DFT results

| Formula | Symmetry | Method | Remark | Cu-site bond distance averaged over the first neighbor shell [Å] |
|---|---|---|---|---|
| monoclinic copper sulfide Cu5S | C2/m | GGA-PBEsol | - | 2.638 |
| Cu2V2Se3S3 | Pm | r²SCAN | doubtful: the result may have an error that comes from the set-up or the analysis | 2.504 |
| monoclinic Ba2Ca2Cu4BiSb3 | Cm | GGA-PBEsol | - | 2.844 |
| monoclinic copper indium antimonide Cu8In2Sb | C2/m | GGA-PBEsol | - | 2.627 |